Simulation summary

crystal & space group & theory & mean electron mass [m_e] \\
\hline
K2CaIBr3 & Cm & DFT (PBEsol) & 0.34 \\